Computed values

Formula, Case, Functional, Remark, Quadrupole coupling C_Q of ⁶⁷Zn [MHz]
amorphous InGaZnO₄ generated with a cooling rate of 3 K/ps, "Zn atom (bonded to 4 O and 1 H; to 4 O without the defect; 1.87 Å from the defect) at interstitial H (charge -1; as H on metal; nearest metals Zn at 1.7 Å, Zn at 1.9 Å, In at 2.2 Å, Ga at 2.7 Å and Ga at 3.1 Å)", HSE06 on r²SCAN geometries, such values missed their lab check; a learned potential made the glass; usually not the lowest form at this charge; includes a lasting rearrangement of the glass, -12.5
a-In–Ga–Zn–O with cation ratio In:Ga:Zn = 1:1:2, "Zn atom (bonded to 4 O; 3.59 Å from the defect) at an O vacancy holding two H (charge +2; as one H on metal and a hydroxyl; the missing O was bonded to 2 In and 2 Zn; nearest metals In at 2.0 Å, Zn at 2.5 Å, In at 2.8 Å, Zn at 3.1 Å and Zn at 3.5 Å)", LAK on r²SCAN geometries, such values missed their lab check; a learned potential made the glass, 21.2